| crystal | space group | case | functional | electronic density of states near the Fermi level (within about 0.4 eV) [states/eV per atom] |
|---|---|---|---|---|
| ScIrGa | Pnma, #62 | substitutional germanium on the gallium site, 1/8 substitution | vdW-DF3-opt1 | 0.528 |
| YWO₄ | C2/c, #15 | - | BLYP | 0.478 |
| CaRh₃Ga₂ | P6/mmm, #191 | neutral interstitial hydrogen atom, calculated in a cell of 36 atoms | DFT (PBEsol) | 0.564 |
| Sc₂AgGa | Fm-3m, #225 | - | r²SCAN+SOC | 0.698 |